DFT results

At the r2SCAN+rVV10 level, the reaction N-H* + GeCl4 → N-GeCl3* + HCl on amorphous Si3N4 film surface with NH2 and NH site densities of 4.3 and 4.3 nm⁻², respectively (slab cell with a surface area of 1.16 nm²) (remark: its edge-sharing tetrahedra may be unusually reactive; one patch of a glass that a learned potential made; the slab has a lower form) shows a bond distance of the new Ge-N bond in the final state of 1.78 angstrom.